Compound, Symmetry, System, Functional, Remark, Result
Cu2BaAs2, I4/mmm, "(101) surface plane, 7.9 Å film", optB88-vdW, -, E_vac − E_F 4.44 eV
titanium monosilicide, -, "(100)-oriented film, about 10 Å thick", vdW-DF2, -, electronic DOS in a window of about ±0.2 eV centered on the Fermi energy 0.579 states/eV per atom
GaIn5N6, P3m1, -, vdW-DF-C09, -, calculated occupied-unoccupied gap 0.000 eV
BaSnS2, P21/c, "(010) surface, 6.0 Å film", PBE+D3, -, E_vac − E_CBM 1.73 eV
TiVGeSi3, C2, "(100) surface, 4.2 Å film", GGA-PBE, -, electronic DOS in a window of about ±0.2 eV centered on the Fermi energy 0.510 states/eV per atom
ZnSr2TeO6, Fm-3m, -, revTPSS, -, average volume per atom 12.7 A^3/atom
MnFeNi6, Fm-3m, -, GGA-PBE, -, electronic DOS in a window of about ±0.4 eV centered on the Fermi energy 0.833 states/eV per atom; spin polarization P close to the Fermi level -23.40 %; maximum atom-resolved spin moment 3.129 μ_B
Al5GaSb6, Pm, "neutral Al-on-Sb antisite defect (site 6 of 6), 24-atom cell", PBE+D3(BJ), doubtful, calculated widest gap in the density of states around E_F 0.498 eV
In3GaAl2P6, P-4m2, -, HSE06, -, calculated widest gap in the density of states around E_F 2.093 eV; calculated occupied-unoccupied gap 2.093 eV
Ti2ZrSr3O9, P-3m1, "neutral vacancy on the Sr sublattice (site 2 of 2), 30-atom cell, from the pure elements", LDA, -, E_form 9.27 eV
InBAsP, I212121, -, LAK, -, calculated bandgap 0.59 eV
Al4CuTi, Amm2, "(010) surface plane, 5.9 Å film", GGA-PBE, -, mean NN distance 2.675 angstrom; distance between the top and bottom atomic planes of the slab 4.227 angstrom; shortest interatomic distance 2.556 angstrom
ordered In0.4Al0.6Sb, Cm, "neutral Al-on-Sb antisite defect (site 5 of 5), 30-atom cell, from the pure elements", GGA-PBE, -, E_form 1.98 eV
RuCo3, P63/mmc, -, GGA-PBE, -, electronic DOS in a window of about ±0.2 eV centered on the Fermi energy 1.316 states/eV per atom; spin polarization P close to the Fermi level 25.49 %; maximum atom-resolved spin moment 0.948 μ_B
CuSrBaO3, Imm2, -, LDA, doubtful: it includes the strain energy of another functional's geometry, heat of formation -2.44 eV/atom
cadmium metaarsenate, P-31m, "(11-20) surface plane, 9.8 Å film", PET-MAD-S 1.6 (machine-learned potential), -, surface energy 1.19 J/m^2
Ti2HfN3, P-3m1, -, GGA-PBE, -, wavenumber of the lowest-lying optical phonon at the Brillouin zone centre (negative if imaginary) 138.6 cm⁻¹
Pt5PdGe3, Amm2, "(010) surface plane, 17.3 Å film", GGA-PBEsol, -, mean NN distance 2.484 angstrom; distance between the top and bottom atomic planes of the slab 15.63 angstrom; shortest interatomic distance 2.382 angstrom
SrGa2Al2, C2/m, -, GGA-PBEsol, without LO-TO splitting, top zone-centre optical mode 391 cm⁻¹
lanthanum(III) iodide, R-3, "2D slab, 2 layers", PBE+D3(BJ), -, energy of cleavage 0.20 J/m^2
Ir6CrMnSi8, R3, -, r²SCAN, doubtful: it includes the strain energy of another functional's geometry, heat of formation -0.46 eV/atom
SnGeSi2O8, Cmm2, -, PBEsol+D3(BJ), -, calculated widest gap in the density of states around E_F 2.400 eV; calculated occupied-unoccupied gap 2.400 eV
AgP2VSe6, C2, -, MACE-MPA-0 (machine-learned potential), doubtful: it includes the strain energy of another functional's geometry, heat of formation -0.26 eV/atom
Sc2GaBAl4N8, I-4m2, -, LDA, doubtful, direction-averaged hole mass m_h (harmonic mean) 2.473 m₀